Computed values

crystal, symmetry, functional, E_f [eV/atom]
Cr2Si5O12, C2/m, r²SCAN+U, -2.78
ScInO3, R-3, DFT-r2SCAN, -2.82
Mn2AlO2F3, Pca2_1, r²SCAN+U, -2.94
Ni2AlSi, Fm-3m, DFT-PBEsol, -0.59
PrCuO3, Pnma, r²SCAN+U, -2.18
SrAuSnF7, Pmmm, DFT-r2SCAN, -2.71
InMo3N5, P3m1, DFT-r2SCAN, -0.42
Ca9SiSb2N2, P-3m1, DFT-r2SCAN, -1.02
Cs13Fe17O32, I-4, r²SCAN+U, -1.70
TaNiB, Pmmn, DFT-r2SCAN, -0.62
FeTh2N4, I4/mmm, DFT-PBEsol, -1.25
CoAgAs, P21/m, r²SCAN+rVV10, -0.08
MgZnGe2As3P, P1, r²SCAN+rVV10, -0.28
PdSiS3, Cmmm, rev-vdW-DF2, -0.55
HfSi2N4, R-3, DFT-r2SCAN, -1.39
L21 Ru2CrSi, -, DFT-r2SCAN, -0.52
Te2Se, P63mc, r²SCAN+rVV10, 0.04
YNi2F7, I4122, r²SCAN+U, -2.94
NiReO4, I4_1md, r²SCAN+U, -1.57
AgMnSbO4F2, P-1, r²SCAN+U+rVV10, -1.73
CaIr2O5, P4_2/mnm, DFT-r2SCAN, -1.46
NiInGe, Cmce, DFT-r2SCAN, -0.12
Mo12Fe12C5, F-43m, DFT-r2SCAN, 0.05
BiGaZrO5, Cc, r²SCAN+rVV10, -2.49
PbRhO3, Fd-3m, DFT-r2SCAN, -1.00
TiVAs2, P2_1/m, DFT-PBEsol, -0.72
Hf3S5, P2_1, r²SCAN+rVV10, -1.79
CoWO3(SeO4), P21, r²SCAN+U+rVV10, -1.36
CoGeMoSe6, Pca2_1, r²SCAN+rVV10, -0.37
PbHfF6, Cmme, DFT-r2SCAN, -3.54
LaNi2NO5, P-1, r²SCAN+U, -1.67
CoHfO3, Pnma, r²SCAN+U, -2.81